compound, symmetry, system, functional, remark, result
Na₂Li₂CaP₂, "R3̄m, #166", "ε_[11̄00] = -2.4%, uniaxial", r²SCAN, -, minimum optical phonon frequency ω_min at the Γ point (imaginary modes negative) 132.0 cm-1; ⟨ε∞⟩ 6.516; directionally averaged long-wavelength refractive index 2.553
CuInSiTe₄, "I4̄, #82", -, PBEsol, -, atomic volume 30.3 Å^3/atom
HfRu₂Al, "R3̄m, #166", -, PBEsol+DMFT, -, largest persistent d-electron local moment in the paramagnet 0.101 Bohr magnetons; maximum instantaneous local moment of a d shell 1.428 Bohr magnetons; effective mass enhancement 1.108
TiCo2In, Fm-3m, -, PBEsol, without LO-TO splitting, highest Γ-point phonon frequency 235 cm-1
Ti3In, I4/mmm, +1% uniaxial strain along [001], PBEsol, -, electronic density of states near the Fermi level (within about 0.2 eV) 0.953 states/eV per atom; mean Fermi velocity ⟨vF⟩ 2.419 10⁵ m/s; elastic strain energy 0.746 meV/atom; tension-positive uniaxial stress 1.271 GPa
BaPbSSe, R3m, -, PBEsol, -, c13 39.54 GPa; c33 70.72 GPa; c44 38.79 GPa; Poisson's ratio from the Hill-averaged bulk and shear moduli 0.283; longitudinal acoustic velocity (polycrystalline average) 3.625 km s⁻¹; vt (polycrystal) 1.994 km s⁻¹
Hf₃Se, "Cmcm, #63", -, optPBE-vdW, -, electronic density of states near the Fermi level (within about 0.2 eV) 0.670 states/eV per atom
KRb₃Li₂Bi₂, "Pm, #6", -, HSE06, -, E_form -0.48 eV/atom
Mg₃BN₃, "P4/mmm, #123", biaxially strained by +3% in the (001) plane, HSE06, without LO-TO splitting, highest Γ-point phonon frequency 1775 cm-1
Sr₃Ca₅Ru₂N₈, "P1, #1", -, r²SCAN, doubtful: the cell and its end members may not have kept one structure, formation energy referenced to the P1̄ phases of Ca₄RuN₄ and Sr₄RuN₄ 14.47 meV/atom
YLuInO₂, "I4mm, #107", -, MACE-MPA-0 (machine-learned potential), -, B0 53 GPa
Ag3BiTe4, C2/m, -, PBEsol, -, electronic density of states near the Fermi level (within about 0.2 eV) 0.385 states/eV per atom